Calculated properties

Formula	Symmetry	Method	Remark	Result
cubic PbSr3O4	Pm-3m, No. 221	r2SCAN meta-GGA	-	bulk modulus 96 GPa
ordered chalcopyrite SnZnP2	-	DFT (PBE)	-	average volume per atom 23.2 Å^3/atom
hexagonal KAs4O6I	P6/mmm, No. 191	DFT (PBE)	-	magnetic moment per atom 0.00 μB/atom
BaMnPF	P4/nmm	r2SCAN+rVV10	-	density ρ 4.95 g/cm3; energy relative to competing phases -19 meV atom⁻¹; cohesive energy per atom 4.79 eV/atom
tetragonal PdMnAs	P4/nmm, No. 129	r2SCAN meta-GGA	-	highest magnetic moment on any atom 4.04 μB; magnetization 0.96 T; spin polarization ratio at the Fermi energy (absolute value) 83 %; ferromagnetic stabilization energy relative to the lowest competing magnetic order 60 meV per magnetic atom
BaAgBS3	P-6	r2SCAN meta-GGA	-	density ρ 3.60 g/cm3; energy relative to competing phases 48 meV atom⁻¹; cohesive energy per atom 4.40 eV/atom
orthorhombic FeCsF4	Cmcm, No. 63	DFT (PBE)	-	average volume per atom 21.0 Å^3/atom
La6Ru3I2	C2/m	r2SCAN meta-GGA	-	E_form -0.69 eV/atom
Cr3MoO8	Immm	PBE+U	-	E_form -2.12 eV/atom
rhombohedral Cr3CoS6	R-3, No. 148	r2SCAN meta-GGA	-	magnetic moment per atom 0.30 μB/atom
tetragonal FeCaSi	P4/nmm, No. 129	r2SCAN+rVV10	-	density ρ 3.61 g/cm3; energy relative to competing phases 62 meV atom⁻¹; cohesive energy per atom 4.35 eV/atom; density of states at the Fermi level 0.10 per eV per atom
Ba2InBr5	I4/mcm	r2SCAN+rVV10	-	E_form -2.03 eV/atom
hexagonal Cu3Pt9B5	P-62m, No. 189	r2SCAN meta-GGA	-	average volume per atom 12.3 Å^3/atom
rhombohedral Mo5Si2N8	R3m, No. 160	r2SCAN meta-GGA	-	density ρ 6.95 g/cm3; cohesive energy per atom 5.77 eV/atom; density of states at the Fermi level 0.34 per eV per atom
Lu7Cr5O18	P21/m	r2SCAN+U	the magnetic order is undecided	highest magnetic moment on any atom 2.39 μB; magnetization 0.00 T; ferromagnetic stabilization energy relative to the lowest competing magnetic order -13 meV per magnetic atom
tetragonal AuUSb2	P4/nmm, No. 129	r2SCAN meta-GGA	-	average volume per atom 24.7 Å^3/atom